First-principles data

NH₃* on Ru(0001) at an EtCp precoverage of 1.9 nm⁻², surface cell area 1.59 nm²
functional: optB88-vdW//rev-vdW-DF2
remark: the same calculation in rev-vdW-DF2 missed its lab check on clean surfaces; the clean surface's cell may differ in width
change in adsorption energy from the clean surface (positive if weaker): 0.37 eV

N₂H₄ adsorbed on Mo(110) already carrying 1.7 (CH₃)₃CN adsorbates per square nanometre, surface cell area 1.75 nm²
functional: r2SCAN+rVV10//rev-vdW-DF2
remark: the same calculation in rev-vdW-DF2 missed its lab check on clean surfaces; the clean surface's cell may differ in width
change in adsorption energy from the clean surface (positive if weaker): 0.11 eV

Al(CH₃)₃(ads) on (Al,Ni)-terminated NiAl(110) with CO(ads) already present at 8.5 nm⁻², surface cell area 0.94 nm²
functional: RPBE//rev-vdW-DF2
remark: the same calculation in rev-vdW-DF2 missed its lab check on clean surfaces; it may split as it lands; it binds differently on the clean surface
change in adsorption energy from the clean surface (positive if weaker): 0.13 eV

AlH3(N(CH3)3) adsorbed on Al-terminated θ-CuAl2(001) precovered with 2.2 dmap per nm², 1.83 nm² cell, dmap: 1-dimethylamino-2-propoxide
functional: RPBE//rev-vdW-DF2
remark: the same calculation in rev-vdW-DF2 missed its lab check on clean surfaces; the surface itself rearranges; the clean surface's cell may differ in width
change in adsorption energy from the clean surface (positive if weaker): 1.61 eV

Rh(C2H4)2Cp adsorbed on Rh(211) precovered with 15.7 H per nm², 1.78 nm² cell
functional: optB88-vdW//rev-vdW-DF2
remark: the same calculation in rev-vdW-DF2 missed its lab check on clean surfaces; it binds differently on the clean surface
change in adsorption energy from the clean surface (positive if weaker): 1.97 eV

NH₃* on Ir(111) at an EtCp precoverage of 1.9 nm⁻², surface cell area 1.61 nm²
functional: r2SCAN+rVV10//rev-vdW-DF2
remark: the same calculation in rev-vdW-DF2 missed its lab check on clean surfaces; the clean surface's cell may differ in width
change in adsorption energy from the clean surface (positive if weaker): 0.41 eV

Si2H6 adsorbed on Si-terminated tetragonal MoSi2(112) precovered with 19.4 Mo per nm², 1.24 nm² cell
functional: optB88-vdW//rev-vdW-DF2
remark: the same calculation in rev-vdW-DF2 missed its lab check on clean surfaces; the surface itself rearranges; the layer rearranges into a lower form than its reference; an adsorbed state may be short-lived; it may split as it lands; it binds differently on the clean surface
change in adsorption energy from the clean surface (positive if weaker): -2.73 eV